Simulation summary

We ran DD-RSH-CAM on CaRbCsBrI3 in Imm2 and found that its calculated smallest direct gap is 6.469 eV.
When Y5C in R-3m (on the lattice of La5C) is calculated with rVV10, the density of states within about 0.2 eV of the Fermi level is 1.398 states/eV per atom.
We ran r²SCAN on ScLaO2Te in I4mm and found that its volume is 19.3 Å³ per atom.
We ran PET-OMat-S (machine-learned potential) on NaCa4B3N6 in Im-3m and found that its bulk modulus is 79 GPa.
When TiHf3C2Ge2 in P3m1 is calculated with PET-OMat-S (machine-learned potential), the bulk modulus is 149 GPa.
We ran HISS on PdV8 in I4/mmm (pressurized to 1.5 GPa) and found that its volume is 12.9 Å³ per atom.
We ran DD-r²SCANH on Sr2NF in R-3m (on the lattice of Ba2NF) and found that its calculated smallest direct gap is 2.873 eV.
When Rb2SCl6 in Fm-3m (+1% uniaxial deformation along [111], cell otherwise fixed) is calculated with r²SCAN, the lowest optical phonon at the zone centre (negative if imaginary) is 50.73 cm⁻¹, the mean electronic relative permittivity is 3.416, the long-wavelength refractive index (mean over directions) is 1.848 and the birefringence (extraordinary less ordinary index) is -0.008.
We ran r²SCAN+rVV10 on GeBi2Se4 in R-3m and found that its formation energy is -0.35 eV per atom.
When AgLa in Cmcm is calculated with AM05, the formation energy is -0.21 eV per atom.
We ran HSE on NiPtNb2 in P4/mmm and found that its volume is 15.0 Å³ per atom.
We ran PET-MAD-S 1.6 (machine-learned potential) on Bi2Mg2NaK in P4mm and found that its elastic constant C44 is 9.66 GPa, its Poisson's ratio (Hill average) is 0.252, its longitudinal speed of sound in a polycrystal is 2.944 km/s, its transverse speed of sound in a polycrystal is 1.695 km/s and its elastic Debye temperature is 177.7 K.
We ran GGA-PBEsol on Cu3Ta in Fm-3m and found that its formation energy is 0.10 eV per atom.
We ran r²SCAN on Al2CO in I-42d (uniaxially strained by +2% along [100]) (remark: without LO-TO splitting) and found that its highest zone-center phonon is 824 cm⁻¹.
When Ga2Te3 in Cm is calculated with GW (G0W0@HSE06), the calculated band gap is 1.13 eV. In the lab, Ga2Te3 (defect zincblende, F-43m) shows a band gap of 1.35 eV.
We ran GGA-PBEsol on SnCu3 in Pm-3m (remark: without LO-TO splitting) and found that its highest zone-center phonon is 206 cm⁻¹.